Compound & Space group & Case & Functional & Remark & Result \\
\hline
β-ZrF4(100) & - & reaction Zr* + 4 F* + 4 HCl(g) → Zr vacancy + ZrCl4(g) + 4 HF(g) at a top Zr atom (originally bonded to 6 F), 1.54 nm² cell & ωB97M-V//r2SCAN+rVV10 & r2SCAN+rVV10 missed its lab check on which materials etch & overall reaction energy per atom removed 4.37 eV \\
wurtzite GaN alloyed with Y at 16.7% of the cation sites & - & (0001) film, equibiaxial strain +2%, one SQS realization (Ga$_{40}$Y$_8$N$_{48}$), lowest unconstrained path found for polarization switching in 48 f.u. & HSE06 on r2SCAN+rVV10 geometries & not checked against measurements & switching barrier 76.3 meV per formula unit \\
gas-phase reaction Hf(N(CH3)2)4 → Hf(N(CH3)2)3(CH3N) + CH3 & - & - & ωB97M-V//PBE0-D3(BJ) & not checked against measurements & reaction enthalpy at 298 K 348.3 kJ/mol \\
MoCpN adsorbed on Mo(111) & - & - & rev-vdW-DF2 & - & shortest bond from adsorbate Mo to surface Mo 2.51 Å; shortest bond from adsorbate N to surface Mo 2.00 Å; longest Mo-C bond length within the adsorbate 2.38 Å; longest C-C bond length within the adsorbate 1.44 Å; Mo-N bond length within the adsorbate 1.94 Å \\
CoSi2 & Fm-3m & (221) surface, outer planes as cut: Co/Si2/Co/Si2 at depths of 0.0/0.4/0.9/1.3 Å & RPBE//rev-vdW-DF2 & not checked against measurements & surface energy (at mid-range chemical potentials) 1.8 J/m2 \\
alpha-Al$_2$O$_3$ & - & Ru$_\text{i}$ defect, total magnetic moment 2 μB for q = 0 and 1 μB for q = -1 & DFT-r2SCAN & the spin is unsure; a lower electronic state was found; one charge is never the lowest (negative U); one vibration describes it poorly; from an extrapolated curve; such values missed their lab check & Huang Rhys factor (charge -1, from the geometry of charge 0) 110 \\
amorphous InGaZnO4 (cooled at 3 K/ps) & - & Zn atom (bonded to 5 O; to 4 O without the defect; 2.77 Å from the defect) at interstitial H (charge -1; as a hydroxyl; nearest metals In at 2.5 Å, In at 2.5 Å, In at 2.7 Å, Zn at 2.8 Å and Zn at 2.8 Å) & DFT-r2SCAN & not checked against measurements; a learned potential made the glass; it may ionize in a larger cell; metals trap two of the electrons, and in HSE06 such forms are almost never as stable as charge +1; includes a lasting rearrangement of the glass; without the cell's charged background, about 0.2 eV higher per unit of positive charge; with the core hole its sign may differ & initial-state Zn 1s binding-energy shift (relative to its element's mean in the defect-free film) 0.26 eV; initial-state Zn 1s binding-energy shift (relative to the same atom without the defect) 0.38 eV \\
β-Si$_3$N$_4$ & - & B$_\text{Si}$–C$_\text{Si}$ complex, charge 0, C1 symmetry, local vibrational mode: the 2nd highest of 5 & HSE06 at r2SCAN's lattice & may lie within the host's longitudinal optical band & harmonic wavenumber 1178 cm-1 \\
c-C(CHCH)CHCHCHCH/Ru(10$\bar{1}$1) & - & - & optB88-vdW//rev-vdW-DF2 & the same calculation in rev-vdW-DF2 missed its lab check & formation energy (against CH4(g) and H2(g)) 5.14 eV \\
pristine (100) surface of TiN & - & reaction [C2H3O2]* + MoO2Br2 → Br* + [C2H3O2]MoO2Br* at a full inhibitor layer of acetic acid (bound by AcOH → C2H3O2* + ½ H2; 5.6 per nm²), cell footprint 1.78 nm² & rev-vdW-DF2//r2SCAN+rVV10 & not checked against measurements; from a constrained structure, not a true saddle; the adsorbed precursor is ionized, so this holds only at about one per cell; the constraint may raise the top & activation barrier (from the adsorbed state) 1.45 eV \\
diamond cubic Si & Fd-3m & Y on Si's site, in its lowest form at each charge & DFT-HSE06 & - & relaxation volume (charge -1, Fermi level at the valence band top) 9.5 Å³; relaxation volume (charge -1, Fermi level at the conduction band bottom) 12.3 Å³; slope of the formation energy with tensile biaxial strain in the (001) plane (charge -1, Fermi level at the valence band top) -73 meV/%; slope of the formation energy with tensile strain under uniaxial stress along [110] (charge -1, Fermi level at the valence band top, minimum over orientations) -43 meV/%; slope of the formation energy with tensile strain under uniaxial stress along [110] (charge -1, Fermi level at the valence band top, maximum over orientations) -25 meV/% \\
diamond-cubic Ge & Fd-3m & B on Ge's site, at the measured lattice, charge -1, Td symmetry, atom: the defect's B, with 4 Ge as neighbours & DFT-r2SCAN & - & on-site force constant (stiffest axis, with all other atoms held) 10.8 eV/Å²; on-site force constant (middle axis, with all other atoms held) 10.8 eV/Å²; on-site force constant (softest axis, with all other atoms held) 10.8 eV/Å² \\
cubic SiC & F$\bar{4}$3m, #216 & hexagonal stacking inclusion, four layers thick, on (111), both interfaces combined & PBEsol on r2SCAN geometries & - & step in an electron's potential energy across the fault (going towards the cation face) 0.488 eV \\
an isolated pair of neutral Si and Ar atoms & - & lowest electronic state found, positive if the Ar end is positive & scalar-relativistic r2SCAN & - & dipole moment (0.15 Å apart) -2.64 D; dipole moment (0.2 Å apart) -1.42 D; dipole moment (0.25 Å apart) 0.73 D; dipole moment (0.3 Å apart) 0.98 D; dipole moment (0.35 Å apart) 0.74 D; dipole moment (0.4 Å apart) -0.78 D \\
Ru on Al's site in a stack of amorphous Al2O3 between Ru(0001) electrodes & - & 2.0 Å from the outermost atomic plane of the electrode at interface 1, coordinated by 3 O and 2 Ru, 10.5×10¹³ cm⁻² & LAK & one site in one model; only its sign was checked against measurements & shift of the electron barrier (positive if the effective work function rises) 0.47 eV \\
dipolar dissociation (DD) channel e⁻ + HfF$_2$(NH$_2$) → [NH$_2$]⁻ + [HfF$_2$]⁺ + e⁻ (gas phase) & - & - & ωB97M-V//ωB97X-D3(BJ) & not checked against measurements & thermochemical threshold energy at 0 K 11.42 eV \\
intermediate in the aqueous cleavage of the Si-O bond of SiF2-O in the ring SiF2O(SiH2O)2 (a cluster model of strained SiO2) by HF & - & 3 further explicit waters, etchant at 1 mol/L, associative path; at this point: adduct & ωB97M-V/SMD//B3LYP-D4 & - & Si-O Wiberg bond order (bond to the leaving group) 0.63; intrinsic atomic orbital charge on the central Si 2.00 e; intrinsic atomic orbital charge on the leaving O -1.01 e \\
t-phase HfO$_2$ (P42/nmc) with 18.8% Fe (cation-site basis) and 4.69% compensating O vacancies (O-site basis) & - & zero pressure, one Hf$_{26}$Fe$_6$O$_{61}$ SQS & DFT-HSE06 & not checked against measurements; the tetragonal cell is distorted, and is tetragonal only on average & calculated band gap (counting any defect levels) 3.5 eV \\
rutile GeO$_2$ & - & V$_\text{O}$ defect, charge +1, spin 1/2, about C2v symmetry, nucleus: Ge with 5 O at 1.78 to 1.85 Å, 3.7 Å from the atom with the most spin & PBEsol on HSE06 geometries & this charge is never the stable one & quadrupole coupling eQVzz/h of ⁷³Ge -20.9 MHz; net spin on the atom (in its Voronoi cell) 0.055 electrons \\
clean ($\bar{1}$11)-oriented monoclinic HfO$_2$ surface & - & C atom (bonded to 2 H, C and Al; C-C 1.54 Å, C-Al 2.00 Å) of intact adsorbed AlEt3, adsorbed at an areal density of 0.76/nm² & r2SCAN ΔSCF on r2SCAN+rVV10 geometries & its lab check passed, but had no case like this & core-level C 1s binding energy (from the vacuum level of the adsorbate-free surface, calibrated to one measured line) 288.59 eV \\
amorphous Al$_2$O$_3$ sandwiched between TiN(001) electrodes with 5.2 additional O atoms/nm² & - & N atom (bonded to 6 Ti at 2.10 to 2.15 Å; 3.0 Å from the defect's centre; 2.2 Å into the electrode from the electrode's outer plane) at an N vacancy (4.3 Å into the electrode from the electrode's outer plane) in a stack & r2SCAN ΔSCF & atoms' shifts narrowly missed their lab check; one small model of the interface; the stack has a lower, rebuilt form & core-level N 1s binding-energy shift (relative to the same atom without the defect) 0.10 eV \\
the gas-phase dissociative ionization e⁻ + MeOCH2CH2OMe → CH3OCH2CH2O + CH3⁺ + 2 e⁻ & - & parent molecule: 1,2-dimethoxyethane & CCSD(T)//ωB97X-D3(BJ) & - & thermochemical threshold energy at 0 K 13.32 eV \\
a-InGaZnO (In:Ga:Zn = 2:1:2) & - & In atom (with a share of the trapped electrons; neighbours O at 2.16, 2.18, 2.32 and 2.36 Å; nearest metal In at 2.90 Å; 5.51 Å from the defect) at interstitial H (charge -1; as a hydroxyl; nearest metals In at 2.6 Å, In at 2.6 Å, Zn at 2.7 Å, Zn at 2.8 Å and Zn at 3.0 Å) & HSE06 on r2SCAN geometries & such values missed their lab check, which had only other elements; a learned potential made the glass; it may ionize in a larger cell; metals trap two of the electrons, and in HSE06 such forms are almost never as stable as charge +1; includes a lasting rearrangement of the glass & quadrupole coupling C_Q of ¹¹⁵In 171 MHz; field-gradient asymmetry η 0.80 \\
wurtzite GaN & P63mc & interstitial W, net spin 2 μB at charge +2 and 1 μB at charge +1, in a metastable form at charge +2 & DD-r2SCAN & - & transition level above valence band (+2/+1) 2.47 eV; transition level below conduction band (+2/+1) 1.22 eV \\
Al/Ir-terminated IrAl(110) with one Ir atom 2.3 Å below the surface replaced by Ge & - & - & rev-vdW-DF2 & - & height of Ge above the clean surface's top atoms -1.83 Å; displacement of Ge from the lattice site 0.51 Å; distance from Ge to the nearest Ir 2.59 Å; distance from Ge to the nearest Al 2.70 Å; Bader charge of Ge -0.20 e; largest displacement of a host atom 0.40 Å \\
cubic OsSi & Pm$\bar{3}$m, #221 & Os$_\text{i}$ defect & PBEsol + defect scattering theory & not checked against measurements; a host atom left its site as it relaxed; spin-orbit coupling would change it & residual resistivity in the dilute limit 38.8 μΩ cm per at.% \\
electron-attachment-induced cleavage of vapor-phase HfF$_4$(AsH$_3$) into neutral HfF$_3$(AsH$_3$) and the atomic fluorine anion & - & - & r2SCAN-D4//ωB97X-D3(BJ) & not checked against measurements & thermochemical threshold energy at 0 K 3.64 eV \\
cubic RuAl & Pm$\bar{3}$m, #221 & substrate-free layer, 0.78 nm thick, parallel to the (111) plane, 9 atomic layers, Al-terminated on both sides, ordered O adlayer of 6.5 atoms/nm² on the top surface & DFT-r2SCAN & - & height of O above the film's highest atom 0.94 Å; shortest distance from adsorbed O to Al 1.73 Å; shortest distance from adsorbed O to Ru 1.95 Å \\
otherwise clean AlN(11-20) & - & reaction OH* → O* + H* (decomposition of an adsorbed fragment; the group's H moves to a surface N atom that is three or more bonds from its site, and its O atom bonds to a surface Al atom that is two bonds from its site) at two bonded surface atoms (Al-OH and N-H), calculated in a cell of 1.07 square nanometers & HSE06-D3(BJ)//r2SCAN+rVV10 & not checked against measurements & reaction energy 1.25 eV \\
polar orthorhombic (Pca21) ZrO2 with Ca on 3.12% of the cation sites and compensating vacancies on 1.56% of the O sites & - & (111) film at -2% biaxial strain, one quasi-random Zr31CaO63 cell, lowest unconstrained path found for polarization reversal in 32 formula units & r2SCAN+rVV10 & - & volume per cation site (at the transition state) 33.54 Å³; calculated band gap (at the transition state) 4.2 eV \\
the gas-phase dissociation SiBr → Si + Br & - & - & PBE0-D3(BJ)//ωB97X-D3(BJ) & not checked against measurements & bond dissociation energy at 0 K 3.80 eV \\
single Nb atom on freestanding pristine monolayer 1H-TaS$_2$ & - & adatom at its adsorption site, supercell with 48 sheet atoms & rev-vdW-DF2 & - & work function (on the atom's side) 5.25 eV \\